{"formula": "PtPd2K2Te4", "sg": "C2/m", "xc": "sX-LDA", "remark": "doubtful: it includes the strain energy of another functional's geometry", "mixing energy relative to K2Pt3Te4 and K2Pd3Te4 in the Fmmm structure [meV per atom]": -0.350}